Simulation summary

3R-moly disulfide, H at an interstitial site by r2SCAN+rVV10 => distance from the H atom to its nearest neighbour, S (charge 0) 1.39 Å, distance from the H atom to its nearest neighbour, S (charge -1) 1.42 Å
CdI2-type hafnium(IV) sulfide, H at an interstitial site by r2SCAN+rVV10 => distance from the H atom to its nearest neighbour, S (charge +1) 1.34 Å, distance from the H atom to its nearest neighbour, Hf (charge -1) 2.01 Å